Simulation summary

LAK on r2SCAN geometries gives a Zn atom (bonded to 4 O at 1.94 to 2.05 Å) in non-crystalline Ga-Zn oxide of metal composition Ga:Zn = 1:2 (defect-free, quenched sample 5) (remark: such values missed their lab check; a learned potential made the glass) a ⁶⁷Zn quadrupolar coupling constant C_Q of 29.3 MHz.
r2SCAN predicts that Sb interstitial in a-Al<sub>2</sub>O<sub>3</sub> (charge +1, mean over cells) (remark: a learned potential made the glass) has a strain energy of the glass at the transition state of migration of 5.52 eV.
harmonic transition-state theory on r2SCAN+rVV10//rev-vdW-DF2 gives the reaction Ti(CH3)2Cp2* → Ti(cyclo[CCHCHCHCH])(CH3)2(Cp)* + H* on Si-terminated C54-TiSi2(111) precovered with 13.2 H per nm² (1.82 nm² cell) (remark: the same calculation in rev-vdW-DF2 missed its lab check on clean surfaces' barriers; the surface itself rearranges; the layer rearranges into a lower form than its reference; the layer has a lower arrangement that the search missed; counts from the reactant's rearranged layer; the top may be too high, as its layer is in a higher form than the reactant's; the search may have missed a lower arrangement of the layer; may include a further rebuilding of the surface; may be too fast, as any rise to the separated fragments isn't counted) a log10(k<sub>1</sub>/s⁻¹), forward step, T = 200 °C of -4.9, a log10(k<sub>1</sub>/s⁻¹), forward step, T = 300 °C of -2.0 and a log10(k<sub>1</sub>/s⁻¹), forward step, T = 400 °C of 0.1.
PW6B95-D3(BJ)//ωB97X-D3(BJ) predicts that the gas-phase formation of WH<sub>2</sub>(O)Cl<sub>2</sub> and HCl from WH(O)Cl<sub>3</sub> and H<sub>2</sub> by protonolysis (remark: the same calculation in ωB97M-V missed its lab check on transition metals' reaction enthalpies) has a molar reaction enthalpy Δ<sub>r</sub>H at T = 298 K of 65.1 kJ/mol.
r2SCAN with HSE06 band edges predicts that the point defect Sb<sub>Al</sub> in cubic Ga<sub>3</sub>AlP<sub>4</sub> (space group P-43m) (an ordered alloy) has a zero-phonon line (ZPL) for electron capture at q = +2 of 1.18 eV, a relaxation energy for electron capture in charge state +2 of 0.22 eV, a mean phonon energy ħω for electron capture at q = +2 of 37 meV, a lower bound on the Huang–Rhys factor S for electron capture in charge state +2 of 6.0, a classical nonradiative multiphonon (NMP) barrier for electron capture in charge state +2 of 1.03 eV and a PL FWHM (300 K, electron capture, initial charge +2) of 0.27 eV.
r2SCAN ΔSCF gives an In atom (with a share of the trapped electrons; neighbours O at 2.11, 2.18 and 2.20 Å; nearest metal In at 2.77 Å; 2.84 Å from the defect) at interstitial H (charge -1; as a hydroxyl; nearest metals Ga at 2.5 Å, Ga at 2.5 Å, In at 2.6 Å, In at 2.7 Å and In at 2.8 Å) in amorphous 4:1:1 indium-gallium-zinc oxide (remark: not checked against measurements; a learned potential made the glass; the structure isn't a minimum in HSE06; metals trap two of the electrons, and in HSE06 such forms are almost never as stable as charge +1; without the cell's charged background, about 0.2 eV higher per unit of positive charge) an In 3d core-level shift (CLS) from the mean In binding energy in the pristine film of 0.14 eV.
TASK on r2SCAN geometries gives cubic SrTiO3 (Pm-3m) with Zr on 12.5% of the Ti sites (2.1×10²¹ cm⁻³) (periodic array of neutral dopants, at the undoped r2SCAN lattice, no spin-orbit coupling) (remark: not checked against measurements; forms that distort the whole host were lower) an energy of the lowest split conduction-band-edge level in the doped crystal relative to the undoped edge of 0.062 eV, a lowest-sublevel spectral weight of the split conduction band minimum (CBM) of 70 %, a ΔE of the second-lowest split CBM level (doped minus undoped) of 0.433 eV and a spectral weight of the second-lowest level of the split conduction band edge of 27 %.
HSE06 (partly with r2SCAN force constants) + T-matrix and Boltzmann transport gives the point defect Na<sub>C</sub> in zinc-blende silicon carbide (charge +2, 1 unpaired electron, Na relaxed off the site, no free-carrier scattering) (remark: the same calculation in r2SCAN missed its lab check on dopants that give free carriers; the defect's scattering is probably a little low; leaves out scattering by the defect's spin or reorientation; rough, as it's largely extrapolated to long waves; from a small supercell, whose images affect the defect strongly; rough, as an atom is too loosely held to be harmonic) a κ<sub>L</sub> at 300 K with 1 × 10²¹ defects/cm³ of 56.6 W/(m K).